Compound	Space group	Case	Method	Remark	Energy of formation [eV]
CaH6LuNa	P-6	Va_H (q = 0) (10-fold site), 27-atom supercell, elemental reference states	r²SCAN+rVV10	-	1.45
TiNb2WAl12	Cmm2	neutral Nb vacancy (site 2 of 2), 48-atom cell, from the pure elements	r²SCAN+rVV10	-	2.76
rhombohedral scandium trifluoride	R-3c	H_i (q = 0), 32-atom simulation cell, Sc-rich chemical potentials	r²SCAN-L	doubtful: it includes the strain energy of another functional's geometry	2.23
AgGa3Ge4Sr2	P-4m2	Ag_Ga (q = 0) (5-fold site), 30-atom supercell, elemental reference states	r2SCAN	-	0.03